Computed values

compound & symmetry & case & functional & remark & result \\
\hline
Li2TaSbO6 & #148 & - & PBE+U & - & calculated E_gap 2.94 eV \\
Ta3W2C5 & #166 & +1.5% (0001) biaxial strain & PBEsol & - & E(ε) − E(0) 9.201 meV atom⁻¹; average in-plane stress (σxx + σyy)/2 (tensile > 0) 9.249 GPa \\
PdNi7Si8 & #8 & - & PW91 & - & calculated E_gap 0.00 eV \\
Li2Fe2PAs & P4mm & spins ferromagnetic & PBE & - & calculated E_gap 0.00 eV \\
Cd3Pr & #166 & - & LDA & - & net spin moment 0.00 μB per atom \\
ZrNb3Si4 & Pm & - & revTPSS & - & D(E) averaged from about 0.2 eV below to about 0.2 eV above EF 0.550 states/eV per atom \\
Ti2NbVSe8 & #47 & - & PBE & - & D(E) averaged from about 0.4 eV below to about 0.4 eV above EF 0.532 states/eV per atom; spin polarisation near the Fermi level 28.75 %; largest on-site spin moment 1.086 μ_B \\
Mg2HfSnO6 & #123 & - & mBJ & - & hole conductivity effective mass (directional harmonic mean) 1.820 m₀ \\
FeAs (iron arsenide) & #194 & fixed FeSb cell & PBEsol & - & net spin moment 1.01 μB per atom \\
BaSrZr2O6 & #123 & +2.4% uniaxial strain parallel to [001] & MACE-MPA-0+D3(BJ) (machine-learned potential) & - & E(ε) − E(0) 6.984 meV atom⁻¹; stress along the uniaxial loading direction (positive for tension) 6.068 GPa \\
La2YAlO6 & #156 & - & PBEsol & without LO-TO splitting & top zone-centre optical mode 675 cm⁻¹ \\
Sn5C4Ge & #156 & - & PET-OMAD-S (machine-learned potential) & doubtful: it relaxed to a cell whose proportions differ from the given one's by over 8% & wavenumber of the lowest-lying optical phonon at the Brillouin zone centre (negative if imaginary) 40.39 cm⁻¹ \\